r2SCAN run on 15R-zinc sulphide, biaxially strained by -0.8% in the (0001) plane finished: lowest Γ-point phonon frequency excluding acoustic modes (imaginary reported as negative) = 49.25 1/cm, direction-averaged optical dielectric constant = 5.399, mean long-wavelength refractive index = 2.324, n_e − n_o = 0.031 [experiment: unstrained ZnS (cubic, F-43m): electronic permittivity 5.13; unstrained ZnS (phase not stated): refractive index 2.356 (Ag-activated); unstrained ZnS (wurtzite, P63mc): size of the birefringence 0.004 (single crystal, at 1400 nm)]